DFT results

CrW<sub>2</sub>S<sub>4</sub>Se<sub>2</sub> [P3m1] | BLYP (remark: doubtful: it includes the strain energy of another functional's geometry) | heat of formation: -0.70 eV/atom
NiPtPd<sub>2</sub>Si<sub>4</sub> [Amm2] | PET-OMat-S (machine-learned potential) | heat of formation: -0.48 eV/atom
B2PAs [I-42d] | DFT (PBEsol) | heat of formation: -0.23 eV/atom
RbIF [I4/mmm] | PET-MAD-S 1.6 (machine-learned potential) | heat of formation: -2.02 eV/atom
KAsSeTe [R3m] | PET-MAD-S 1.6 (machine-learned potential) | heat of formation: -0.56 eV/atom
PbCu<sub>2</sub>Hf<sub>2</sub>SiAs<sub>2</sub> [P-4m2] | r2SCAN meta-GGA | heat of formation: -0.34 eV/atom
C<sub>14</sub>H<sub>4</sub>Te<sub>12</sub> [P2<sub>1</sub>] | DFT-LDA (remark: doubtful: it includes the strain energy of another functional's geometry) | heat of formation: 0.86 eV/atom
CdZnCaTeO<sub>6</sub> [R3] | r2SCAN meta-GGA | heat of formation: -1.79 eV/atom
FeCrSrP<sub>2</sub> [I-4m2] | DFT (PBEsol) | heat of formation: -0.79 eV/atom
YLaSbAs [R3m] | optB88-vdW | heat of formation: -1.44 eV/atom
AlB2N2As [Imm2] | RPA@r²SCAN (remark: doubtful: it includes the strain energy of another functional's geometry) | heat of formation: -0.48 eV/atom
BeCu2GeTe4 [I-4] | rSCAN (remark: doubtful: it includes the strain energy of another functional's geometry) | heat of formation: -0.22 eV/atom
Sr2PdI [P21/m] | PET-OMat-S (machine-learned potential) | heat of formation: -1.03 eV/atom
Hf<sub>2</sub>Ti<sub>3</sub>Cr<sub>2</sub>N<sub>7</sub> [R3m] | r2SCAN meta-GGA | heat of formation: -1.57 eV/atom
PdNiZr<sub>4</sub>P<sub>2</sub> [Pm] | SCAN (remark: doubtful: it includes the strain energy of another functional's geometry) | heat of formation: -1.12 eV/atom
Sr2In2Bi [Cmmm] | HSE06 hybrid DFT (remark: doubtful: it includes the strain energy of another functional's geometry) | heat of formation: -0.58 eV/atom
VNiO<sub>4</sub> [Imma] | r2SCAN meta-GGA | heat of formation: -1.87 eV/atom
ZnAg<sub>2</sub>GeSe<sub>4</sub> [Pmn2<sub>1</sub>] | r2SCAN meta-GGA | heat of formation: -0.38 eV/atom
Cd<sub>4</sub>AgCu<sub>3</sub>Hf<sub>4</sub>Mg<sub>4</sub> [P-43m] | DFT (PBEsol) | heat of formation: -0.04 eV/atom
OsMnSi<sub>2</sub> [P2<sub>1</sub>] | PET-OMat-S (machine-learned potential) | heat of formation: -0.42 eV/atom
InCuTe<sub>2</sub> [Pmn2<sub>1</sub>] | PET-MAD-S 1.6 (machine-learned potential) | heat of formation: -0.32 eV/atom [experiment: InCuTe2 (I-42d): formation enthalpy = -107.1 kJ/mol]
CuPt<sub>5</sub>Si [P4/mmm] | r2SCAN meta-GGA | heat of formation: -0.37 eV/atom
TaW<sub>5</sub> [P4/mmm] | r2SCAN meta-GGA | heat of formation: -0.07 eV/atom
Pt<sub>5</sub>S<sub>2</sub>Se<sub>4</sub>Te<sub>4</sub> [P3m1] | r²SCAN+D3(BJ) | heat of formation: -0.40 eV/atom